Calculated properties

We ran r2SCAN on the (11-20) surface of Sc2Al in P63/mmc and found that its surface energy is 1.28 J m⁻². We ran r2SCAN on the (411) surface of VRh4Pt4 in I4/mmm and found that its surface energy is 2.30 J m⁻². When the (310) N4 Nb3 Ti1 surface in Pm-3m is calculated with r2SCAN (remark: perhaps lowered by a distortion), the surface energy is 1.66 J m⁻². We ran r²SCAN+rVV10 on the (100) surface of Tl3S2 in Pm and found that its surface energy is 0.35 J m⁻². We ran r²SCAN+rVV10 on the (103) Ru2 Ta1 surface in I4/mmm and found that its surface energy is 2.89 J m⁻². When the (11-22) surface of KNiIO6 in P312 (no spin) is calculated with r²SCAN+U, the surface energy is 0.64 J m⁻². When the (110) La2 O7 Zr2 surface in C2/m is calculated with r2SCAN, the surface energy is 0.99 J m⁻². When the (02-21) F6 La1 Rh1 surface in R-3 is calculated with r2SCAN (remark: perhaps lowered by a distortion), the surface energy is 0.85 J m⁻². We ran r²SCAN+rVV10 on the (321) surface of Li4CdIn3 in Im-3m and found that its surface energy is 0.82 J m⁻². We ran r2SCAN on the (111) Ga3 Ni7 Zn2 surface in Fmmm (NM calculation) and found that its surface energy is 1.82 J m⁻². When the (150) B4 Rh8 Zn5 surface in Cmmm is calculated with r2SCAN, the surface energy is 1.83 J m⁻². We ran r2SCAN on the (213) Cs3 O8 Ta1 surface in I-42m (remark: may be polar) and found that its surface energy is 0.35 J m⁻². When the (001) Hf1 N2 Zr3 surface in Amm2 is calculated with r2SCAN, the surface energy is 2.18 J m⁻². We ran r2SCAN on the (041) Hf2 N1 Zn1 surface in Cmcm and found that its surface energy is 2.06 J m⁻². When the (10-11) Ca1 O6 Ru2 surface in P-31m is calculated with r2SCAN, the surface energy is 0.93 J m⁻². We ran r²SCAN+rVV10 on the (102) Cd3 Hg1 Te4 surface in I-42m and found that its surface energy is 0.34 J m⁻².